First-principles data

Compound & Space group & Case & Method & Remark & Result \\
\hline
Ti$_{5}$Ge$_{0.75}$Ga$_{2.25}$ & P6$_{3}$/mcm & statistically disordered mixed crystal & r2SCAN & - & average Ti–Ge nearest-neighbor distance 2.70 Å; average Ti–Ga nearest-neighbor distance 2.71 Å; mean separation between nearest-neighbor germanium atoms 3.16 Å; average Ge–Ga nearest-neighbor distance 3.12 Å; mean separation between nearest-neighbor gallium atoms 3.08 Å \\
α-Mg$_{2}$V$_{2}$O$_{7}$ & - & vanadium-site Mo, site multiplicity 4, Wyckoff letter e, coordinates 0.36 0.74 0.03 & r2SCAN with HSE06 band edges & further charges may be stable & emission FWHM at 300 K for hole capture in charge state 0 0.55 eV \\